| crystal | case | theory | remark | difference in gas-referenced transition-state energy between the covered and clean surfaces (covered − clean) [eV] |
|---|---|---|---|---|
| elementary step Ir(acac)3* → Ir(CH3C(O)CC(CH3)O)(acac)2* + H* on Ir(211) with 5.5 O nm⁻² preadsorbed | 1.82 nm² cell, acac: acetylacetonate | RPBE//rev-vdW-DF2 | the layer rearranges into a higher form than its reference, and a lower one may exist; the search may have missed a lower arrangement of the layer | 1.21 |
| elementary step RhCl(PF3)2* → Rh(PF3)2* + Cl* on CO-covered Rh(211) with 7.3 preadsorbed CO per nm² | surface cell area 1.78 nm² | r2SCAN+rVV10//rev-vdW-DF2 | the same calculation in rev-vdW-DF2 missed its lab check on clean surfaces' barriers; the slab's lower magnetic state isn't used; the clean surface's value is doubtful | 1.09 |
| reaction Mo(PhEt)2* → Mo(cyclo[C(CHCH3)CHCHCHCHCH])(PhEt)* + H* on Mo(321) precovered with 0.6 PhEt per nm² | 1.67 nm² cell, PhEt: ethylbenzene | r2SCAN+rVV10//rev-vdW-DF2 | the same calculation in rev-vdW-DF2 missed its lab check on clean surfaces' barriers; it binds differently on the clean surface | 0.35 |
| elementary step N2O* → NO* + N* on CH2CHCHCH2-covered Ru(0001) with 2.0 preadsorbed CH2CHCHCH2 per nm² | surface cell area 1.02 nm² | rev-vdW-DF2 | this method missed its lab check on clean surfaces' barriers; the clean surface's value is doubtful | -0.17 |